First-principles data

r2SCAN meta-GGA gives Sc4Pd3Ge (scandium palladium germanide) in No. 166 a ⟨q_Bader⟩(Sc) of 1.57 e, a ⟨q_Bader⟩(Pd) of -1.59 e and a ⟨q_Bader⟩(Ge) of -1.52 e.
r²SCAN+rVV10 gives C17H20N2 in No. 4 a ⟨q_Bader⟩(C) of 0.10 e, a ⟨q_Bader⟩(H) of 0.04 e and a ⟨q_Bader⟩(N) of -1.25 e.